YCBr (space group C2/m), 2D sheet, thickness 1 layer
functional: optB86b-vdW
WF: 4.69 eV

Cu4BiAs3S4 (space group Pm)
functional: PET-MAD-S 1.6 (machine-learned potential)
V/N: 20.4 Å3/atom

W2Ag (space group Fmmm)
functional: r2SCAN+rVV10
V/N: 16.0 Å3/atom

HfTiCu2Ge2 (space group I4mm)
functional: PBE
calculated energy band gap: 0.00 eV

Ta2O5 (space group Cmmm), N_{O} defect (site 3 of 3), with 20% nitrogen
functional: PBE
net spin magnetization integrated over the cell: 1 μ_B
maximum spin magnetic moment on a single atom: 0.768 μ_B

MnCoPdNi (space group Pmm2), (110)-oriented surface, film thickness 4.2 Å
functional: PBEsol
net magnetization: 1.66 Bohr magnetons per atom

SrLaAlO4 (space group I4mm), Pb_{Al} defect, sublattice concentration 1/5
functional: PBE
net spin magnetization integrated over the cell: 0.999 μ_B
maximum spin magnetic moment on a single atom: 0.269 μ_B

Al4Sb3As (space group P-43m)
functional: PBEsol
harmonic mean of the directional hole effective masses: 0.176 mₑ
G_VRH: 30.91 GPa
Hill Young's modulus EH: 78.67 GPa
max. Γ phonon freq. (computed cell): 348.8 cm-1
mixing energy relative to AlAs and AlSb in the F-43m structure: 23.06 meV atom⁻¹